r2SCAN predicts that Pt at the Sc position (PtSc) in ordered Sc0.125Al0.875N [Cm] (alloy with an ordered atomic arrangement) has a Bader charge on Pt for defect charge state q = +3 of 1.17 e, a Bader charge on Pt for defect charge state q = +2 of 1.02 e, a Bader charge on Pt for defect charge state q = +1 of 0.84 e, a Bader charge on Pt for defect charge state q = 0 of 0.62 e, a Bader charge on Pt for defect charge state q = -1 of 0.26 e and a Bader charge on Pt for defect charge state q = -2 of -0.16 e.